Relaxed structures from a DFT study of atomic O adsorbed on Mo(321) precovered with 18.9 O per nm²

They can include metastable forms and reference structures, such as a clean host or a free molecule. Learned potentials proposed many of the starting structures, and made any amorphous part.

A slab (Mo66O22), relaxed in rev-vdW-DF2 with the first 30 atoms held:
88
Lattice="9.9571 0 0 -1.9914 11.1768 0 0 0 25" pbc="T T F"
Mo 0 0 6
Mo 7.966 1.863 6
Mo 5.974 3.726 6
Mo 3.983 5.588 6
Mo 1.991 7.451 6
Mo 0 9.314 6
Mo 2.987 0.532 6.841
Mo 0.996 2.395 6.841
Mo 8.961 4.258 6.841
Mo 6.97 6.121 6.841
Mo 4.978 7.983 6.841
Mo 2.987 9.846 6.841
Mo 5.974 1.065 7.683
Mo 3.983 2.927 7.683
Mo 1.991 4.79 7.683
Mo 0 6.653 7.683
Mo 7.966 8.516 7.683
Mo 5.974 10.379 7.683
Mo 8.961 1.597 8.525
Mo 6.97 3.46 8.525
Mo 4.978 5.322 8.525
Mo 2.987 7.185 8.525
Mo 0.996 9.048 8.525
Mo -0.996 10.911 8.525
Mo 3.983 0.266 9.366
Mo 1.991 2.129 9.366
Mo 0 3.992 9.366
Mo 7.966 5.854 9.366
Mo 5.974 7.717 9.366
Mo 3.983 9.58 9.366
Mo 6.945 0.791 10.194
Mo 4.965 2.64 10.21
Mo 2.987 4.496 10.217
Mo 1 6.366 10.197
Mo -1.004 8.244 10.169
Mo 6.944 10.131 10.18
Mo -0.006 1.345 11.048
Mo 7.974 3.219 11.048
Mo -0.023 10.641 11.018
Mo 5.962 5.072 11.059
Mo 3.983 6.939 11.058
Mo 1.993 8.791 11.072
Mo -0.984 5.608 11.909
Mo 6.954 7.477 11.885
Mo 2.987 1.801 11.976
Mo 1.013 3.742 12.032
Mo 4.946 9.308 11.953
Mo 2.978 11.166 11.966
Mo 8.054 0.597 12.74
Mo 6.124 2.501 12.685
Mo 2.089 6.13 12.713
Mo 0.01 7.952 12.703
Mo 7.918 9.838 12.722
Mo 4.059 4.29 12.754
O 2.109 2.812 13.534
O 3.966 0.856 13.603
Mo 0.774 1.219 13.647
Mo 8.854 3.151 13.631
Mo 4.94 6.933 13.623
O 3.953 10.261 13.624
Mo 0.637 10.441 13.619
Mo 6.944 4.994 13.651
Mo 2.683 8.671 13.731
O 5.429 3.699 14.137
O 3.45 5.558 14.139
O 1.286 7.244 14.234
O -0.778 9.091 14.197
O 7.337 1.84 14.347
O 7.292 11.026 14.254
Mo -0.153 5.664 14.49
Mo 7.765 7.502 14.493
Mo 5.856 9.419 14.678
O 6.288 6.245 15.044
O 4.27 8.202 15.024
O 1.924 0.438 15.115
O 8.327 4.403 15.058
Mo 6.387 0.44 15.22
O 0.058 2.337 15.206
O 1.889 9.944 15.156
Mo 3.918 0.749 15.704
O 1.254 4.827 15.782
O -0.932 6.808 15.789
O 7.051 8.683 15.879
O 3.258 2.542 16.071
Mo 1.488 3.107 16.189
O 5.259 10.432 16.307
O 5.268 0.671 16.884
O 1.082 2.949 17.816

A slab (Mo66O22), relaxed in rev-vdW-DF2 with the first 30 atoms held:
88
Lattice="9.9571 0 0 -1.9914 11.1768 0 0 0 25" pbc="T T F"
Mo 0 0 6
Mo 7.966 1.863 6
Mo 5.974 3.726 6
Mo 3.983 5.588 6
Mo 1.991 7.451 6
Mo 0 9.314 6
Mo 2.987 0.532 6.841
Mo 0.996 2.395 6.841
Mo 8.961 4.258 6.841
Mo 6.97 6.121 6.841
Mo 4.978 7.983 6.841
Mo 2.987 9.846 6.841
Mo 5.974 1.065 7.683
Mo 3.983 2.927 7.683
Mo 1.991 4.79 7.683
Mo 0 6.653 7.683
Mo 7.966 8.516 7.683
Mo 5.974 10.379 7.683
Mo 8.961 1.597 8.525
Mo 6.97 3.46 8.525
Mo 4.978 5.322 8.525
Mo 2.987 7.185 8.525
Mo 0.996 9.048 8.525
Mo -0.996 10.911 8.525
Mo 3.983 0.266 9.366
Mo 1.991 2.129 9.366
Mo 0 3.992 9.366
Mo 7.966 5.854 9.366
Mo 5.974 7.717 9.366
Mo 3.983 9.58 9.366
Mo 6.956 0.778 10.21
Mo 4.979 2.633 10.217
Mo 2.991 4.503 10.197
Mo 0.988 6.381 10.169
Mo -1.022 8.268 10.18
Mo 6.945 10.105 10.194
Mo 0.008 1.356 11.048
Mo 1.969 8.778 11.018
Mo -0.006 10.659 11.048
Mo 7.953 3.209 11.059
Mo 5.974 5.076 11.058
Mo 3.984 6.928 11.072
Mo 1.007 3.745 11.909
Mo 8.945 5.614 11.885
Mo 3.004 1.879 12.032
Mo 6.938 7.446 11.953
Mo 4.969 9.303 11.966
Mo 2.987 11.115 11.975
Mo 8.116 0.638 12.685
Mo 4.08 4.267 12.713
Mo 2.001 6.089 12.703
Mo -0.047 7.975 12.722
Mo 8.054 9.91 12.74
Mo 6.05 2.427 12.754
O 4.1 0.949 13.534
Mo 0.888 1.288 13.631
Mo 6.931 5.07 13.623
O 5.944 8.398 13.624
Mo 2.629 8.578 13.619
O 3.966 10.169 13.603
Mo 0.774 10.533 13.647
Mo 8.936 3.131 13.651
Mo 4.674 6.808 13.731
O 7.42 1.836 14.137
O 5.441 3.695 14.139
O 3.278 5.381 14.234
O 1.214 7.228 14.197
O -0.673 9.164 14.254
O 7.337 11.154 14.347
Mo 1.838 3.801 14.489
Mo -0.2 5.639 14.493
Mo 7.848 7.556 14.678
O 8.279 4.382 15.044
O 6.262 6.339 15.024
O 0.362 2.54 15.059
O 1.924 9.751 15.115
O 2.049 0.474 15.206
O 3.88 8.081 15.156
Mo 6.387 9.753 15.22
Mo 3.918 10.062 15.704
O 3.246 2.964 15.782
O 1.059 4.946 15.789
O -0.914 6.821 15.879
O 5.249 0.679 16.071
Mo 3.479 1.245 16.189
O 7.25 8.57 16.307
O 5.268 9.985 16.884
O 3.073 1.087 17.816

A slab (Mo66O22), relaxed in rev-vdW-DF2 with the first 30 atoms held:
88
Lattice="9.9571 0 0 -1.9914 11.1768 0 0 0 25" pbc="T T F"
Mo 0 0 6
Mo 7.966 1.863 6
Mo 5.974 3.726 6
Mo 3.983 5.588 6
Mo 1.991 7.451 6
Mo 0 9.314 6
Mo 2.987 0.532 6.841
Mo 0.996 2.395 6.841
Mo 8.961 4.258 6.841
Mo 6.97 6.121 6.841
Mo 4.978 7.983 6.841
Mo 2.987 9.846 6.841
Mo 5.974 1.065 7.683
Mo 3.983 2.927 7.683
Mo 1.991 4.79 7.683
Mo 0 6.653 7.683
Mo 7.966 8.516 7.683
Mo 5.974 10.379 7.683
Mo 8.961 1.597 8.525
Mo 6.97 3.46 8.525
Mo 4.978 5.322 8.525
Mo 2.987 7.185 8.525
Mo 0.996 9.048 8.525
Mo -0.996 10.911 8.525
Mo 3.983 0.266 9.366
Mo 1.991 2.129 9.366
Mo 0 3.992 9.366
Mo 7.966 5.854 9.366
Mo 5.974 7.717 9.366
Mo 3.983 9.58 9.366
Mo 6.967 0.801 10.183
Mo 4.98 2.679 10.174
Mo 2.974 4.556 10.187
Mo 0.974 6.39 10.21
Mo -1.008 8.233 10.217
Mo 6.959 10.094 10.199
Mo 5.968 5.023 11.026
Mo 3.967 6.928 11.046
Mo -0.001 10.59 11.038
Mo -0.018 1.349 11.077
Mo 7.979 3.184 11.059
Mo 1.956 8.789 11.066
Mo 6.923 7.332 11.81
Mo 4.987 0.03 11.901
Mo 3.052 1.931 11.864
Mo 1.062 3.693 11.926
Mo 8.947 5.538 11.908
Mo 4.897 9.346 11.911
Mo 5.995 2.4 12.749
Mo 7.964 0.494 12.77
Mo 3.997 4.302 12.752
Mo 2.101 6.265 12.771
Mo 0.08 7.994 12.791
Mo 7.787 9.653 12.751
O -0.664 10.894 12.984
O 0.123 4.628 13.51
Mo 1.102 1.58 13.707
Mo 8.752 3.037 13.659
Mo 6.791 4.947 13.676
O 8.308 6.374 13.727
Mo 4.856 6.819 13.672
O 6.499 8.245 13.679
Mo 3.022 8.787 13.653
Mo 1.174 10.625 13.671
O 5.297 3.634 14.234
O 7.278 1.74 14.269
O 3.369 5.532 14.282
O 0.828 6.956 14.34
O -1.053 8.774 14.339
O 7.044 10.814 14.294
Mo 3.761 2.104 14.594
Mo 5.709 0.3 14.693
Mo 1.937 4.03 14.667
Mo 5.492 9.733 14.93
O 2.405 0.735 15.071
O 0.381 2.743 15.053
O 8.165 4.321 15.128
O 6.211 6.279 15.124
O 4.297 8.149 15.108
O 2.375 10.029 15.112
Mo -0.429 5.732 15.411
Mo 7.663 7.642 15.401
O 4.984 1.475 15.976
O 3.047 3.315 15.959
O 1.092 5.22 16.182
O 4.881 10.811 16.23
O 7.051 8.989 16.359
O 8.353 6.419 16.709

A slab (Mo66O22), relaxed in rev-vdW-DF2 with the first 30 atoms held:
88
Lattice="9.9571 0 0 -1.9914 11.1768 0 0 0 25" pbc="T T F"
Mo 0 0 6
Mo 7.966 1.863 6
Mo 5.974 3.726 6
Mo 3.983 5.588 6
Mo 1.991 7.451 6
Mo 0 9.314 6
Mo 2.987 0.532 6.841
Mo 0.996 2.395 6.841
Mo 8.961 4.258 6.841
Mo 6.97 6.121 6.841
Mo 4.978 7.983 6.841
Mo 2.987 9.846 6.841
Mo 5.974 1.065 7.683
Mo 3.983 2.927 7.683
Mo 1.991 4.79 7.683
Mo 0 6.653 7.683
Mo 7.966 8.516 7.683
Mo 5.974 10.379 7.683
Mo 8.961 1.597 8.525
Mo 6.97 3.46 8.525
Mo 4.978 5.322 8.525
Mo 2.987 7.185 8.525
Mo 0.996 9.048 8.525
Mo -0.996 10.911 8.525
Mo 3.983 0.266 9.366
Mo 1.991 2.129 9.366
Mo 0 3.992 9.366
Mo 7.966 5.854 9.366
Mo 5.974 7.717 9.366
Mo 3.983 9.58 9.366
Mo 6.974 0.778 10.196
Mo 4.971 2.655 10.169
Mo 2.962 4.543 10.18
Mo 0.971 6.38 10.194
Mo -1.009 8.229 10.21
Mo 6.97 10.084 10.217
Mo 5.952 5.053 11.018
Mo 3.977 6.933 11.048
Mo 2 8.807 11.048
Mo 0 1.35 11.058
Mo 7.967 3.202 11.072
Mo -0.012 10.66 11.059
Mo 4.99 0.019 11.909
Mo 2.971 1.888 11.885
Mo 0.963 3.72 11.953
Mo 8.952 5.577 11.965
Mo 6.971 7.389 11.975
Mo 4.996 9.331 12.032
Mo 8.063 0.542 12.713
Mo 5.984 2.363 12.703
Mo 3.936 4.249 12.722
Mo 2.08 6.185 12.74
Mo 0.15 8.09 12.685
Mo 8.041 9.878 12.754
O 6.093 8.401 13.533
Mo 0.957 1.345 13.623
O -0.03 4.673 13.624
Mo 6.612 4.852 13.618
O 7.949 6.444 13.603
Mo 4.758 6.808 13.647
Mo 2.88 8.739 13.631
Mo 8.658 3.083 13.731
Mo 0.97 10.582 13.651
O -0.546 9.287 14.137
O 7.433 11.146 14.139
O 7.261 1.655 14.234
O 5.197 3.503 14.197
O 3.31 5.438 14.254
O 1.362 7.428 14.347
Mo 5.822 0.076 14.49
Mo 3.782 1.914 14.493
Mo 1.873 3.83 14.678
O 2.305 0.656 15.044
O 0.287 2.614 15.024
O 5.907 6.025 15.114
O 2.353 9.991 15.059
O 7.864 4.356 15.157
Mo 0.413 6.028 15.221
O 4.041 7.925 15.206
Mo 7.9 6.336 15.704
O 5.042 1.219 15.79
O 5.237 10.416 15.782
O 3.069 3.096 15.879
O 7.239 8.13 16.073
Mo 5.47 8.697 16.19
O 1.276 4.843 16.308
O -0.706 6.259 16.885
O 5.063 8.539 17.817

A slab (Mo66O21), relaxed in rev-vdW-DF2 with the first 30 atoms held:
87
Lattice="9.9571 0 0 -1.9914 11.1768 0 0 0 25" pbc="T T F"
Mo 0 0 6
Mo 7.966 1.863 6
Mo 5.974 3.726 6
Mo 3.983 5.588 6
Mo 1.991 7.451 6
Mo 0 9.314 6
Mo 2.987 0.532 6.841
Mo 0.996 2.395 6.841
Mo 8.961 4.258 6.841
Mo 6.97 6.121 6.841
Mo 4.978 7.983 6.841
Mo 2.987 9.846 6.841
Mo 5.974 1.065 7.683
Mo 3.983 2.927 7.683
Mo 1.991 4.79 7.683
Mo 0 6.653 7.683
Mo 7.966 8.516 7.683
Mo 5.974 10.379 7.683
Mo 8.961 1.597 8.525
Mo 6.97 3.46 8.525
Mo 4.978 5.322 8.525
Mo 2.987 7.185 8.525
Mo 0.996 9.048 8.525
Mo -0.996 10.911 8.525
Mo 3.983 0.266 9.366
Mo 1.991 2.129 9.366
Mo 0 3.992 9.366
Mo 7.966 5.854 9.366
Mo 5.974 7.717 9.366
Mo 3.983 9.58 9.366
Mo 6.975 0.796 10.18
Mo 4.994 2.68 10.164
Mo 2.977 4.564 10.183
Mo 0.974 6.395 10.212
Mo -1.01 8.236 10.218
Mo 6.965 10.094 10.205
Mo 5.973 5.023 11.024
Mo -0.013 1.342 11.081
Mo 7.985 3.183 11.056
Mo 3.963 6.93 11.051
Mo 1.946 8.783 11.077
Mo -0.001 10.605 11.07
Mo 3.068 1.956 11.834
Mo 6.917 7.327 11.807
Mo 4.988 0.036 11.899
Mo 1.059 3.703 11.899
Mo 8.954 5.543 11.915
Mo 4.89 9.343 11.918
Mo 6.016 2.394 12.736
Mo 4.017 4.315 12.744
Mo 7.967 0.473 12.78
Mo 2.089 6.242 12.788
Mo 0.067 7.964 12.808
Mo 7.786 9.625 12.767
O -0.644 10.829 13.071
O 0.123 4.592 13.518
Mo 1.177 1.531 13.623
Mo 8.752 3.014 13.637
Mo 3.018 8.771 13.644
Mo 6.806 4.925 13.667
Mo 4.846 6.805 13.676
O 6.488 8.218 13.686
Mo 1.213 10.68 13.666
O 8.313 6.34 13.752
O 5.311 3.627 14.226
O 7.277 1.725 14.274
O 3.366 5.512 14.294
O 7.027 10.772 14.31
O 0.818 6.929 14.357
O -1.076 8.731 14.359
Mo 3.782 2.104 14.55
Mo 1.925 4 14.63
Mo 5.718 0.286 14.688
Mo 5.478 9.707 14.947
O 0.415 2.639 14.979
O 8.177 4.277 15.133
O 6.2 6.245 15.125
O 4.271 8.125 15.111
O 2.354 10.04 15.102
Mo -0.436 5.696 15.424
Mo 7.645 7.604 15.415
O 3.009 3.201 15.927
O 4.896 1.42 15.968
O 1.089 5.156 16.173
O 4.87 10.798 16.24
O 7.031 8.954 16.373
O 8.345 6.381 16.724
